1. monoclinic HfO$_{2}$, gold-for-hafnium substitution (AuHf), spin magnetic moments of 1 and 0 μB in charge states -4 and -5, respectively: DFT (r2SCAN) (remark: it has rearranged away from the named sites; one charge is never the lowest (negative U); an unsure charge correction; the host also self-traps holes; such barriers missed their lab check, and real ones can be far lower) classical barrier to hole trapping by the defect in charge state -5, from configuration-coordinate curves 2.22 eV, Marcus-theory energy barrier to hole capture, initial charge -5 0.95 eV